AlZnAsS (R3m) / r²SCAN / energy of formation: -0.80 eV per atom
Ba3SnS (Pnma), temperature: 300 / r²SCAN+rVV10 / lattice thermal conductivity in its best direction at 300 K by the Boltzmann equation in r2SCAN: 1.03 W/(m K) / mean lattice thermal conductivity with one isotope of each element at 300 K by the Boltzmann equation in r2SCAN: 0.90 W/(m K) / share of the heat-carrying phonons' scattering that is by four-phonon collisions at 300 K by the Boltzmann equation in r2SCAN: 13.4 % / free path beyond which half of the heat is carried at 300 K by the Boltzmann equation in r2SCAN: 17.7 nm / lattice thermal conductivity along a at 300 K by the Boltzmann equation in r2SCAN: 1.03 W/(m K) / lattice thermal conductivity along b at 300 K by the Boltzmann equation in r2SCAN: 0.85 W/(m K)
Sn4Ac8O3 (P4mm) / r²SCAN+rVV10 / density: 8.26 g/cm³ / cohesive energy: 5.29 eV/atom / states at Fermi level: 0.305 per eV per atom
Mn2NH (R-3m), j: 1.1, double counting: fixed, bands: r2scan, kelvin: 600, wavelength: 5000 / r²SCAN+DMFT at 600 K with J = 1.1 eV, no U on the anions and a fixed double counting, paramagnetic, from the conductivity under 0.5 eV / plasma energy of the conductivity under 0.5 eV by DMFT: 2.93 eV
Ti4CO3 (Pm-3m) / r²SCAN / bulk modulus: 238 GPa
AgAsS2 (Cc) / r²SCAN+rVV10 / shear modulus: 12 GPa / Young's modulus: 33 GPa
Ag2MgSiPo4 (I-4) / r²SCAN / volume: 34.6 Å³ per atom
AlSbSiB3N3Te (P3) / r²SCAN+rVV10 / energy of formation: -0.87 eV per atom
TiCu4Se4 (R3m), temperature: 900, bands: hse06, carriers: electrons, doping: 19 / strained cells' stresses (r²SCAN) / longitudinal modulus, as AMSET was given it: 89 GPa
BSb (F-43m) / r²SCAN / calculated Kane energy of the transition across the least direct gap: 12.23 eV
PdKCsC2 (C2/m), temperature: 300 / r²SCAN / lattice thermal conductivity along c at 300 K by the Boltzmann equation in r2SCAN: 9.79 W/(m K)
ordered Ba0.25Sr0.75BeSi (10-14) (P-3m1) / r²SCAN / work function: 3.03 eV